DFT results

crystal  space group  theory  PBEsol E<sub>g</sub> of the non-f bands at the Hubbard-I valence [eV]
strontium europium bismuth oxide (Sr<sub>2</sub>EuBiO<sub>6</sub>)  R-3  GGA-PBEsol  2.3
Sm-Y-Cu-Bi compound Sm<sub>3</sub>Y<sub>2</sub>CuBi<sub>3</sub>  P6<sub>3</sub>/mcm  GGA-PBEsol  0.0
A-type Yb<sub>2</sub>O<sub>3</sub>  -  GGA-PBEsol  4.0